hybrid DFT (HSE06) run on monoclinic hafnium(IV) oxide (space group P2_1/c), vanadium dopant on a Hf site finished: nearest-neighbour distance dNN of V (neighbour: O), charge -2 = 2.03 Å, V displacement from the ideal lattice site, charge state -2 = 0.21 Å
DFT (r2SCAN) run on monoclinic ZrO2 (space group P21/c), vanadium (V, which isn't a vacancy) on Zr's site finished: nearest-neighbour distance dNN of V (neighbour: O), charge -2 = 2.01 Å, V displacement from the ideal lattice site, charge state -2 = 0.23 Å